{"formula": "wz-GaN:Li,Ta with 16.7% Li and 16.7% Ta as percentages of all cation sites", "case": "fully relaxed, single Ga32Li8Ta8N48 SQS, single domain", "xc": "LDA", "remark": "not checked against measurements; the gap is narrow, which makes responses unsure", "e31 [C m⁻²]": -0.41, "e15 [C m⁻²]": -0.27, "piezoelectric modulus e31,f of a laterally clamped film [C m⁻²]": -1.13}
{"formula": "wz-ZnO:Na,Y with 16.7% Na and 16.7% Y as percentages of all cation sites", "case": "fully relaxed, single Zn32Na8Y8O48 SQS, single domain", "xc": "HSE06", "remark": "not checked against measurements", "e31 [C m⁻²]": -0.39, "e15 [C m⁻²]": -0.33, "piezoelectric modulus e31,f of a laterally clamped film [C m⁻²]": -1.99}